Calculated properties

amorphous Ga-Zn oxide (Ga:Zn = 5:1), Ga atom (bonded to 4 O; 2.32 Å from the defect) at an O vacancy with two H 2.7 and 4.2 Å away (charge +2; as one H on metal and a hydroxyl; the missing O was bonded to 3 Ga; the metals nearest to the vacant site are Ga at 2.0 Å, Ga at 2.1 Å, Ga at 2.4 Å, Ga at 2.8 Å and Ga at 3.4 Å) | LAK on r2SCAN geometries (remark: such values missed their lab check; a learned potential made the glass) | ⁷¹Ga quadrupole coupling constant (C_Q) -14.7 MHz
gaseous Sc(OAc)3, name: tris(acetato)scandium | ωB97X-D3(BJ) | net atomic charge of scandium in the Hirshfeld scheme 0.65 e | Hirshfeld charge on each acetato ligand -0.22 e
(101) surface of α-cristobalite SiO2 with 4.9 Q³ silanols/nm², band of the Hf-O stretch of O bonded to Hf and La (mixed with the motion of the slab's own bonds; one mode per cell) at the reacting site after the step La-O-H* + Hf(NMe2)4 → La-O-Hf(NMe2)3* + HNMe2 (earlier: LaCp3 binds at O-H and loses Cp as CpH, then H2O replaces the grafted group's Cp with OH, releasing CpH (twice)), slab model with a cell area of 1.6 nm² | r2SCAN+rVV10 (remark: other bonds also changed, which the equation doesn't show; the product may have lower forms) | average bond length for the stretching mode 1.887 angstrom | bond-parallel Cartesian force constant k_∥ between the two bonded atoms 26.9 eV/Å²
near-interface Si vacancy bearing 2 H atoms in the Si2N2O/Si(001) stack, d_int = 3.5 Å (in Si, from interface #1) | HISS (remark: one site in one model; a broken-symmetry spin state; includes a wider rearrangement of the stack; not checked against measurements) | E_b relative to 2 free H atoms (positive if bound), at fixed charge q = 0 7.14 eV
polar orthorhombic HfO2 (space group Pca21), Al_Hf–Si_Hf pair, charge -1, C1 symmetry, local vibrational mode: the highest of 3, mainly a stretch of O-Si | HSE06 at r2SCAN's lattice (remark: its lab check passed, but had no case like this) | harm. freq. 923 1/cm
amorphous multicomponent oxide with In, Ga and Zn cations in a mole ratio of 3:2:1, O atom (bonded to 3 In and 1 Zn; 2.95 Å from the defect) at an O vacancy holding one H (charge +1; as H on metal; the missing O was bonded to 1 Ga and 3 Zn; nearest metals Ga at 1.8 Å, Zn at 2.1 Å, Zn at 2.4 Å, Zn at 2.5 Å and In at 3.2 Å) | r²SCAN (remark: such values missed their lab check; a learned potential made the glass; the sign means little, as η is near 1) | C_Q (e²qQ/h) of ¹⁷O 1.92 MHz | EFG tensor asymmetry 0.90
the reaction SiH4* → SiH3* + H* on Si-terminated NbSi2(10-12) precovered with 7.8 CH3O per nm², 1.53 nm² cell | harmonic transition-state theory on rev-vdW-DF2 (remark: this method missed its lab check on clean surfaces' barriers; the surface itself rearranges; the layer rearranges into a higher form than its reference, and a lower one may exist; no saddle was found on the path) | log10 of the reverse rate constant in s⁻¹ at 300 °C, per site at unit coverages 9.1 | log₁₀ of the reaction probability per gas-surface collision at 300 °C, without blocking by the layer -7.1
amorphous InGaO_x (In/Ga = 1/2), O atom (bonded to 3 Ga; 2.54 Å from the defect) at an O vacancy holding one H (charge +1; as H on metal; the missing O was bonded to 1 In and 2 Ga; nearest metals Ga at 1.9 Å, In at 2.2 Å, Ga at 2.3 Å, Ga at 3.1 Å and Ga at 3.7 Å) | LAK on r2SCAN geometries (remark: such values missed their lab check; a learned potential made the glass) | C_Q (e²qQ/h) of ¹⁷O 4.48 MHz
aqueous reaction between the OH⁻ anion and Si(SiH3)3-H (a cluster analogue of silicon) that breaks the Si–H bond, 2 additional explicit water molecules, 1 M etchant, associative mechanism | ωB97M-V/SMD//B3LYP-D4 (remark: this method missed its lab check) | maximum Gibbs energy rise from the reactants or any minimum to a later transition state at 25 °C 64.7 kJ mol⁻¹ | log10 k (Eyring, per bond, k in s⁻¹, 25 °C, 1 M etchant) 1.5 | decimal logarithm of the second-order Eyring rate coefficient per bond in dm³ mol⁻¹ s⁻¹ at 25 °C and infinite dilution 1.5
amorphous In-Ga-Zn oxide (In:Ga:Zn = 1:3:2), Ga atom (bonded to 4 O; 3.48 Å from the defect) at interstitial H (charge -1; as H on metal; nearest metals In at 1.8 Å, In at 2.3 Å, Ga at 2.4 Å, Ga at 2.7 Å and Ga at 3.1 Å) | HSE06 on r2SCAN geometries (remark: such values missed their lab check; a learned potential made the glass; usually not the lowest form at this charge; includes a lasting rearrangement of the glass) | ⁷¹Ga quadrupole coupling constant (C_Q) -13.1 MHz
NH3(ads) → NH2(ads) + H(ads) on Ru(0001) at a PF3 precoverage of 2.9 nm⁻², periodic surface cell of 1.02 square nanometres | harmonic transition-state theory on RPBE//rev-vdW-DF2 | log10 of the forward rate constant in s⁻¹ at 200 °C -1.1 | log10 of the forward rate constant in s⁻¹ at 300 °C 1.3 | log10 of the forward rate constant in s⁻¹ at 400 °C 3.0 | log10 of the reverse rate constant in s⁻¹ at 300 °C, per site at unit coverages 2.1
amorphous InGaZnO4 with 6.9 OH per nm², band of the bend of OH bonded to Ga and In (mixed with the bend of NH bonded to C and Si; the lower in wavenumber of 2 such; one mode per cell) at the reacting site before the step O-H* + O-SiH2(NHtBu)* → (O)2SiH2* + tBuNH2 (earlier: SiH2(NHtBu)2 binds at O-H and loses NHtBu as tBuNH2), 1.2 nm² cell | GGA-PBEsol (remark: not checked against measurements; one small patch, and a learned potential made the glass; rough, from few k-points) | sum of the two in-plane components of the infrared intensity per cell 95 km/mol
amorphous-phase Al2SiO5, reaction Al-O + HCl → Al-Cl + H-O of one molecule with one Al-O bond, lowest located in a site search for this bond type | PBE0-D3(BJ) on r2SCAN+rVV10 geometries (remark: barely checked against measurements; a learned potential made the glass; probably about 0.2 eV too low, to judge by coupled cluster on molecules; the search is unsure in glasses with a metal; the molecule may have easier ways to react) | transition state energy E_TS (referenced to the free gas and pristine glass) -0.27 eV
atomic O adsorbed on Al/Co-terminated CoAl(110) precovered with 6.6 O per nm², 0.91 nm² cell | rev-vdW-DF2 (remark: this method missed its lab check on clean surfaces) | energy of formation from H2O(g) and H2(g) -0.94 eV | coverage-induced change in adsorption energy from the clean surface (positive if weaker) -0.17 eV
layered hexagonal (held flat) ZnO with Li on 16.7% of the cation sites and Sc on 16.7% of the cation sites, stress-free, one quasi-random Zn32Li8Sc8O48 cell | HSE06 on r2SCAN+rVV10 geometries (remark: not checked against measurements) | energy relative to the wurtzite phase 32.6 meV per formula unit
amorphous InGaO_x (In/Ga = 3/1), O atom (of a hydroxyl; neighbours Ga at 1.85 Å (which has 4 O), In at 2.27 Å (6 O), In at 2.40 Å (6 O); H at 0.977 Å; 0.98 Å from the defect) at interstitial H (charge -1; as a hydroxyl; nearest metals Ga at 2.3 Å, In at 2.6 Å, In at 2.8 Å, Ga at 3.0 Å and In at 3.3 Å) | HSE06 on r2SCAN geometries (remark: such values missed their lab check; a learned potential made the glass; the structure isn't a minimum in HSE06; it may ionize in a larger cell; metals trap two of the electrons, and in HSE06 such forms are almost never as stable as charge +1; includes a lasting rearrangement of the glass) | C_Q (e²qQ/h) of ¹⁷O -5.19 MHz | EFG tensor asymmetry 0.76
diamond-cubic Ge (space group Fd-3m), Sb_Ge–V_Ge pair, at the measured lattice, charge 0, spin 1/2, about Cs symmetry, nucleus: Ge with 3 Ge at 2.47 Å, with the most spin | DD-PBE0 on HSE06 geometries | spin-up minus spin-down electron count in the atom's Voronoi cell 0.356 electrons
Ge–Si bond oxidation by aqueous H2O2/HF in the GeH(SiH3)2-SiH3 cluster model of SiGe, 3 additional explicit water molecules, 1 M preassociated etchant, stepwise oxidation | ωB97M-V/C-PCM//B3LYP-D4 (remark: this method missed its lab check; ωB97M-V's barriers for Ge and SiGe are far above those from measured etch rates) | maximum Gibbs energy rise from the reactants or any minimum to a later transition state at 25 °C 135.8 kJ mol⁻¹ | log10 k (Eyring, per bond, k in s⁻¹, 25 °C, 1 M preassociated etchant) -11.0
interstitial H in amorphous In-Ga-Mg oxide (In:Ga:Mg = 1:1:1), 154-atom sample no. 4 | HSE06 (relaxed in HSE06) + transition-state theory with r2SCAN prefactors (remark: a learned potential made the glass; the activation energy is too high, to judge by measurements on In-Ga-Zn oxides) | log10 of the defect diffusion coefficient in cm²/s for charge state +1 at 100 °C -19.8 | log10 of the defect diffusion coefficient in cm²/s for charge state +1 at 200 °C -15.7 | log10 of the defect diffusion coefficient in cm²/s for charge state +1 at 300 °C -13.1 | log10 of the defect diffusion coefficient in cm²/s for charge state +1 at 400 °C -11.2
bare Mo(110), band of the bend of CH bonded to two C and Ru (the 5th highest in wavenumber of 6 such; 2 modes per cell) at the reacting site after the step RuCp2 → Ru(C5H5)* + C5H5*, 1.1 nm² cell | r2SCAN+rVV10 (remark: such values missed their lab check in r2SCAN+rVV10; the product may have lower forms) | intensity-weighted band centre (harmonic) 882 1/cm | harmonic band position after H → D exchange 703 1/cm
As_Si at the NiSi2(111)/3C-SiC(111) coincidence interface with Si termination on both sides, solute at an Si site, 2.4 Å from the interface plane, 1.13 nm² of interface per solute atom, matching 9:13 surface unit cells, rotated 13.9°, SiC at 2.9% and 2.9% strain | r²SCAN (remark: not checked against measurements; an idealized interface, with no sites tried inside the SiC) | E_seg vs. substitutional solute in bulk NiSi2 (E_seg < 0: segregation favored) 0.06 eV
aqueous oxidation of the Si-P bond of SiH2(OH)-PH2 (a cluster model of phosphorus-doped silicon) by H2O2 with F⁻, 3 additional explicit water molecules, 1 M preassociated etchant, stepwise oxidation | LC-ωPBE-D3(BJ)/SMD//B3LYP-D4 (remark: this method missed its lab check) | ΔG_RC relative to isolated reactants (T = 25 °C) 9.6 kJ mol⁻¹ | ΔG‡(TS1) vs. separated reactants (Si–O formation + H transfer, 25 °C) 57.7 kJ mol⁻¹ | ΔG_IM relative to the sum of the isolated reactants (adduct intermediate, T = 25 °C) 54.9 kJ mol⁻¹ | Gibbs energy of the second transition state relative to the separated reactants, P-O forms, Si-P breaks, O-O breaks and 2 H transfers, 25 °C 100.0 kJ mol⁻¹ | free energy of the product complex with respect to the isolated reactants at 25 °C -408.4 kJ mol⁻¹
clean (111) surface of copper, C atom (in a molecule with no bond to the surface; bonded to 2 H, C and Si) of intact adsorbed Si(nPr)Cl3, at a coverage of 1.14/nm² | RPBE ΔSCF on r2SCAN+rVV10 geometries (remark: not checked against measurements; at best metastable, as a reacted form is lower) | core-level C 1s binding-energy shift (relative to C bonded to 2 H, C and Si in gaseous Si(nPr)Cl3, after adding the adsorbate-free surface's work function) -1.33 eV
glassy SiO_x at x = 1.5 (Si44O66 structural model), reaction Si-Si + HCl → Si-Cl + H-Si of one molecule with one Si-Si bond, lowest located in a site search for this bond type | rev-vdW-DF2 on r2SCAN+rVV10 geometries (remark: barely checked against measurements; the glass is a bond-switching model; probably about 0.2 eV too low, to judge by coupled cluster on molecules) | transition state energy E_TS (referenced to the free gas and pristine glass) 0.76 eV
Rh(CH2CHCHCH2)Cp adsorbed on Rh(211) precovered with 7.3 CO per nm², 1.78 nm² cell | rev-vdW-DF2 | shortest bond between an Rh atom of the adsorbate and an Rh atom of the surface 2.60 angstrom | nearest-neighbour C_ads–Rh_surf distance 2.13 angstrom | d_max(C-C) within the adsorbate 1.46 angstrom | longest Rh-C bond length in the adsorbate 2.28 angstrom
HCl + Hf(OH)3(NHHfF3) reaction yielding HfF3Cl + Hf(OH)3(NH2) in water, undissociated solutes at 1 mol L⁻¹ in pure water, no explicit solvent molecules | LC-ωPBE-D3(BJ)/SMD//B3LYP-D4 (remark: checked against only a few measurements) | ΔG_rxn at 25 °C -70.9 kJ mol⁻¹
metathesis reaction SiCl3CH2CH3 + Zn(C2H5)2 → SiCl2(CH2CH3)2 + Zn(C2H5)Cl in the gas phase | ωB97M-V//ωB97X-D3(BJ) (remark: not checked against measurements) | enthalpic barrier at 298 K from infinitely separated reactants along the singlet reaction path 89.9 kJ mol⁻¹
interstitial H in amorphous In-Hf-Zn-O with an In:Hf:Zn atomic ratio of 3:1:2, simulation cell of 145 atoms, sample ID 5 | r²SCAN (remark: a learned potential made the glass; not checked against measurements; the RPA puts such levels lower in energy) | conduction band minimum minus the (+1/-1) transition level from the lowest formation energy over sites in each charge state (only the hydride included for -1) -0.78 eV | E_CBM − ε(+1/-1), each charge state in its own ground-state site -0.39 eV
perovskite-phase CaTiO3 with Hf occupying 6 of the Ti sites in 8 formula units, one special quasirandom structure, stress-free, space group P1, pseudo-cubic axes ordered a ≤ b ≤ c | LDA (remark: the same calculation in r2SCAN+rVV10 missed its lab check; the cell is polar, so this may be a frozen ferroelectric's response) | soft-mode fraction of the ionic dielectric tensor component ε_ion,bb 0.18
gaseous Si(NMe2)2(OMe), name: bis(dimethylamido)(methoxo)silicon | binary-encounter-Bethe (BEB) theory on Hartree-Fock orbitals with an ωB97M-V threshold (remark: this method missed its lab check) | total electron ionization (EI) cross-section maximum 22.5 Å²
HfSiO4 (space group I41/amd), Fe_Hf, charge +1, spin 7/2, about C1 symmetry, nucleus: O with 1 Si at 1.63 Å, 1 Fe at 2.03 Å and 1 Hf at 2.13 Å, 2.03 Å from the atom with the most spin | PBEsol on HSE06 geometries (remark: not a gapped ground state in this method) | ¹⁷O isotropic hyperfine coupling constant -7.81 MHz | anisotropic ¹⁷O hyperfine coupling constant b (A∥ = a + 2b) -2.74 MHz | quadrupolar coupling constant χ of oxygen-17 2.72 MHz | spin-up minus spin-down electron count in the atom's Voronoi cell 0.150 electrons
wurtzite GaN (space group P63mc), As on N's site next to Ge on Ga's site, charge +1, atom: N with 1 Ge at 1.88 Å and 3 Ga at 1.96 to 2.00 Å, 1.9 Å from the defect | r2SCAN ΔSCF (remark: such values missed their lab check) | ΔE_B(N 1s) relative to the perfect crystal 0.87 eV | initial-state contribution to the N 1s core-level shift relative to the perfect crystal 0.95 eV | screening contribution to the N 1s binding-energy shift with respect to the pristine crystal -0.08 eV